{"compound": "interstitial H defect near the a-SiO₂/β-Ga₂O₃ interface with (010) orientation", "system": "site in a-SiO₂ at 1.6 Å from interface no. 2, bound to 1 O in the +1 state and to 1 Ga in the -1 state", "method": "HSE", "remark": "one site in one model; one charge is only metastable; the H stays a proton, with its electrons on the stack's own atoms; this method missed its lab check", "(+1/0) defect level above EV of β-Ga₂O₃ [eV]": 4.40, "transition level below conduction band of β-Ga2O3 (+1/0) [eV]": -0.21, "(+1/0) charge transition level above the VBM of amorphous SiO₂ [eV]": 4.20, "depth of the (+1/0) defect level below the conduction band edge of amorphous SiO₂ [eV]": 3.27}
{"compound": "interstitial O defect near the a-Al₂O₃/β-Ga₂O₃ interface with (2̄01) orientation", "system": "0.7 Å into the β-Ga2O3 from interface 1, bonded to 1 Al + 1 Ga + 1 O at charge +1, bonded to 3 Al at charge -2", "method": "HSE", "remark": "one site in one model; this method missed its lab check", "(+1/0) defect level above EV of β-Ga₂O₃ [eV]": 1.29, "transition level below conduction band of β-Ga2O3 (+1/0) [eV]": 2.91, "(+1/0) charge transition level above the VBM of amorphous Al₂O₃ [eV]": 0.60, "depth of the (+1/0) defect level below the conduction band edge of amorphous Al₂O₃ [eV]": 4.83}